[rev-vdW-DF2] reaction Ir(acac)* → Ir* + acac* on Al/Ir-terminated IrAl(110), acac: acetylacetonate (remark: the saddle is mainly another motion than the bond's breaking): Ir-O distance in the transition state (breaking bond) = 4.06 Å, magnitude of the transition state's imaginary frequency (rigid slab) = 66 cm-1, net Bader charge on the adsorbate in the transition state = -2.12 e, zero-point correction to the forward barrier = -0.02 eV
[rev-vdW-DF2] the reaction IrO(chd)* → Ir(chd)* + O* on Ir(211), chd: 1,3-cyclohexadiene (remark: the saddle has no imaginary mode on a rigid slab): Ir-O distance in the transition state (breaking bond) = 2.28 Å, net Bader charge on the adsorbate in the transition state = -0.60 e, zero-point correction to the forward barrier = -0.06 eV